Calculated properties

When an YGa4(100) slab (space group Imma) (8.8 Å thick film) is calculated with r2SCAN+SOC (remark: doubtful), the mean density of states in a window of roughly ±0.2 eV centred on EF is 0.375 states/eV per atom.

We ran DFT-PBEsol on Ti5In2As (space group Fmmm) and found that its mean density of states in a window of roughly ±0.4 eV centred on EF is 0.823 states/eV per atom.

When a LaBiO3(100) slab (space group Pnma) (6.5 Å thick film) is calculated with DFT (r2SCAN), the E_vac − E_CBM is 2.66 eV.

We ran DFT (r2SCAN) on a neutral B vacancy in Ga3BN2P2 (space group P3m1) (32-atom cell) and found that its mean density of states in a window of roughly ±0.4 eV centred on EF is 0.116 states/eV per atom.

We ran DFT-PBEsol on a neutral Li interstitial in SnGe2SiO8 (space group Cmmm) (24-atom cell, from the pure elements) and found that its formation energy is 0.20 eV.

When P substituting for vanadium (P_V) in VSe (space group P6_3/mmc) (on 1 of 18 sublattice sites) is calculated with r2SCAN-L (remark: not the ground state; doubtful: it includes the strain energy of another functional's geometry), the energy of substitution is 2.45 eV.

When a neutral Ir antisite on the vanadium site (Ir_V) in Y2VIr3 (space group R-3m) (relative to the pure elements, supercell of 24 atoms) is calculated with r2SCAN+SOC, the formation energy is 0.48 eV.

When Hf4MoIr3 (space group Fmmm) is calculated with DFT-PBEsol, the mean density of states in a window of roughly ±0.4 eV centred on EF is 0.433 states/eV per atom.

We ran DFT (r2SCAN) on a Ca2GeS4(001) slab (space group Fddd) (11.3 Å thick film) and found that its E_vac − E_CBM is 3.80 eV.

When a neutral W-site vacancy (VW) (site 4 of 4) in TaW (space group P-1) (32-atom supercell, W-rich conditions) is calculated with DFT-PBEsol, the formation energy is 4.57 eV.

When a neutral Sn antisite on the Au site (SnAu) in CuAuSn (space group F-43m) (relative to the pure elements, supercell of 24 atoms) is calculated with r2SCAN+rVV10 (remark: doubtful: it includes the strain energy of another functional's geometry), the formation energy is 0.08 eV.

We ran hybrid DFT (HSE06) on Cu substituting for Pd (CuPd) (site 1 of 3) in Ca6Pd5 (space group C2/m) (on 1 of 15 sublattice sites) and found that its energy of substitution is 1.51 eV.

When Sc5IrIn4 (space group P4/mmm) is calculated with DFT-PBEsol, the enthalpy of formation is -0.61 eV/atom.

When In substituting for Zr (InZr) in ZrNbNO3 (space group P2_1) (on 1 of 4 sublattice sites) is calculated with PET-OMat-S (machine-learned potential), the energy of substitution is 6.64 eV.

We ran HISS+SOC on BaTlAs (space group P3m1) and found that its computed smallest direct gap is 1.172 eV and its orientationally averaged effective hole mass (harmonic average) is 0.307 m0.

We ran DFT (LDA) on the (001) surface of Sr3Si2As4 (space group C2/c) (12.4 Å film) and found that its computed smallest direct gap is 1.132 eV.